Computed values

Cl-terminated α-cristobalite SiO₂(101) (4.9 Cl/nm²), tricarbonyl(trimethylenemethane)ruthenium adsorbed, 1.63 nm² periodic slab model by r²SCAN+rVV10 → shortest adsorbate–surface O–Cl distance (O of the adsorbate, Cl of the surface) 3.18 Å, adsorbate net charge from Bader analysis -0.02 e